Calculated properties

rock-salt ZrC (space group Fm-3m), -1.5% biaxial strain in the (001) plane | DFT-PBEsol (remark: without LO-TO splitting) | highest optical phonon frequency at Γ: 485 cm^-1 [experiment: unstrained ZrC (Fm-3m): zone-centre TO phonon = 13 THz (zone-centre optical mode, TO and LO not distinguished)]